DFT results

Formula & System & Functional & Δz(SiF$_{3}$, t = 298.3 fs) [Å] & Δz(SiF$_{3}$, t = 430.3 fs) [Å] \\
\hline
(2×1)-reconstructed Si(100) surface with one H per dimer atom, to which 5.1 HF per nm² are then added & recoil ejection of SiF3 from the surface, COM kick to SiF$_{3}$ along the outward normal, E$_{recoil}$ = 5.412 eV, 1 Si-Si bond to slab, group's Si at depth 1.48 Å from topmost atom, A$_{cell}$ = 1.18 nm², T = 0 K, one run & r2SCAN molecular dynamics & 3.50 & 4.00 \\